| formula | symmetry | system | theory | remark | result |
|---|---|---|---|---|---|
| hexagonal C6Nb5Ta | P-62m, hexagonal | - | DFT-PBE | - | electronic DOS in a window of about ±0.4 eV centered on the Fermi energy 0.454 states/eV per atom |
| tetragonal Cu3Se2 | P4mm, tetragonal | - | DFT-r2SCAN | - | electronic DOS in a window of about ±0.4 eV centered on the Fermi energy 0.466 states/eV per atom |
| orthorhombic Fe2Ni2PdPt3 | Pmm2, orthorhombic | - | DFT-r2SCAN | - | electronic DOS in a window of about ±0.4 eV centered on the Fermi energy 0.652 states/eV per atom; spin polarization P close to the Fermi level -49.66 %; largest single-site spin moment (m_max) 3.453 μB |
| rhombohedral CoGe4Ni | R-3m, rhombohedral | - | DFT-r2SCAN | - | electronic DOS in a window of about ±0.4 eV centered on the Fermi energy 0.309 states/eV per atom |
| orthorhombic CrNbP4Ta2 | Pmm2, orthorhombic | 1 + 1 superlattice | DFT-r2SCAN | - | electronic DOS in a window of about ±0.4 eV centered on the Fermi energy 0.376 states/eV per atom |
| Sn | P63/mmc | - | MS2 | doubtful | electronic DOS in a window of about ±0.4 eV centered on the Fermi energy 0.580 states/eV per atom |
| trigonal Bi2Cu2InPd2Sn | P3m1, trigonal | 1 + 1 superlattice | WC | - | electronic DOS in a window of about ±0.4 eV centered on the Fermi energy 0.381 states/eV per atom |
| monoclinic PdSnTe2 | P21/m, monoclinic | - | r2SCAN+rVV10 | - | electronic DOS in a window of about ±0.4 eV centered on the Fermi energy 0.402 states/eV per atom |
| TiZrGe | Cmcm | - | DFT-PBEsol | - | electronic DOS in a window of about ±0.4 eV centered on the Fermi energy 1.147 states/eV per atom |
| SnPtSSeTe2 | P3m1 | 1 + 1 superlattice | PBE+D3(BJ) | - | electronic DOS in a window of about ±0.4 eV centered on the Fermi energy 0.394 states/eV per atom |
| hexagonal MoS2Se2Ta | P-6m2, hexagonal | 2 + 2 superlattice | DFT (LDA) | doubtful | electronic DOS in a window of about ±0.4 eV centered on the Fermi energy 0.357 states/eV per atom |
| face-centered cubic Pd | - | - | DFT-r2SCAN | doubtful | electronic DOS in a window of about ±0.4 eV centered on the Fermi energy 1.621 states/eV per atom |
| hexagonal close-packed Ir | - | - | DFT-PBE | - | electronic DOS in a window of about ±0.4 eV centered on the Fermi energy 1.237 states/eV per atom |
| orthorhombic MoNbSSe3 | Pmm2, orthorhombic | - | GFN1-xTB (tight binding) | - | electronic DOS in a window of about ±0.4 eV centered on the Fermi energy 0.557 states/eV per atom |
| monoclinic As2BaNiPd | P2/m, monoclinic | 2 + 2 superlattice | DFT-PBEsol | - | electronic DOS in a window of about ±0.4 eV centered on the Fermi energy 0.653 states/eV per atom |
| AgSn | R-3m | - | DFT-PBEsol | - | electronic DOS in a window of about ±0.4 eV centered on the Fermi energy 0.324 states/eV per atom |
| cubic CrFe | Pm-3m, cubic | 1 + 1 superlattice | revPBE | - | electronic DOS in a window of about ±0.4 eV centered on the Fermi energy 1.486 states/eV per atom; spin polarization P close to the Fermi level 59.25 %; largest single-site spin moment (m_max) 1.233 μB |
| tetragonal Ru2SnZn | P4/mmm, tetragonal | - | DFT-PBEsol | - | electronic DOS in a window of about ±0.4 eV centered on the Fermi energy 0.994 states/eV per atom |
| cubic Ca2O6ReSc | Fm-3m, cubic | - | DFT-PBEsol | - | electronic DOS in a window of about ±0.4 eV centered on the Fermi energy 0.380 states/eV per atom |
| monoclinic Au2CuIn3PdSn | Pm, monoclinic | 2 + 2 superlattice | DFT-PBE | - | electronic DOS in a window of about ±0.4 eV centered on the Fermi energy 0.355 states/eV per atom |
| monoclinic AlGaNP | Pm, monoclinic | 1 + 1 superlattice | PBE+SOC | - | electronic DOS in a window of about ±0.4 eV centered on the Fermi energy 0.070 states/eV per atom |
| HfZrCoP | P-1 | 2 + 2 superlattice | DFT-PBE | - | electronic DOS in a window of about ±0.4 eV centered on the Fermi energy 0.796 states/eV per atom |
| monoclinic C4TaTiV2 | P2/m, monoclinic | 1 + 1 superlattice | AM05 | doubtful: the average over energy may be far from the value at the Fermi level itself, and can even change the other way | electronic DOS in a window of about ±0.4 eV centered on the Fermi energy 0.428 states/eV per atom |
| rhombohedral MnO3Ru | R3c, rhombohedral | - | WC | - | electronic DOS in a window of about ±0.4 eV centered on the Fermi energy 0.463 states/eV per atom; spin polarization P close to the Fermi level 64.89 %; largest single-site spin moment (m_max) 3.305 μB |
| FeCoNi2B4 | Pmm2 | 1 + 1 superlattice | DFT (LDA) | - | electronic DOS in a window of about ±0.4 eV centered on the Fermi energy 0.500 states/eV per atom; spin polarization P close to the Fermi level -5.55 %; largest single-site spin moment (m_max) 0.636 μB |
| MnFeNi | I4mm | - | rVV10 | not the ground state; doubtful: the run may have ended in a false, metastable or unconverged electronic or spin state | electronic DOS in a window of about ±0.4 eV centered on the Fermi energy 1.466 states/eV per atom; spin polarization P close to the Fermi level 25.10 %; largest single-site spin moment (m_max) 2.153 μB |
| trigonal CuI4In | P3m1, trigonal | - | DFT (LDA) | - | electronic DOS in a window of about ±0.4 eV centered on the Fermi energy 0.778 states/eV per atom |
| 6R-Se2Ta | - | - | PBE+D3(BJ) | - | electronic DOS in a window of about ±0.4 eV centered on the Fermi energy 0.539 states/eV per atom |
| hexagonal ClFZr | P63/mmc, hexagonal | - | DFT (LDA) | - | electronic DOS in a window of about ±0.4 eV centered on the Fermi energy 0.828 states/eV per atom |
| orthorhombic Fe4MnPd2Pt | Pmmm, orthorhombic | 1 + 1 superlattice | DFT-PBE | - | electronic DOS in a window of about ±0.4 eV centered on the Fermi energy 1.062 states/eV per atom; spin polarization P close to the Fermi level -31.67 %; largest single-site spin moment (m_max) 3.055 μB |
| hexagonal CNTa2 | P-6m2, hexagonal | 3 + 3 superlattice | DFT-PBE | - | electronic DOS in a window of about ±0.4 eV centered on the Fermi energy 0.483 states/eV per atom |
| L10 NiPd | - | 1 + 1 superlattice | DFT-r2SCAN | - | electronic DOS in a window of about ±0.4 eV centered on the Fermi energy 1.153 states/eV per atom; spin polarization P close to the Fermi level -73.44 %; largest single-site spin moment (m_max) 0.961 μB |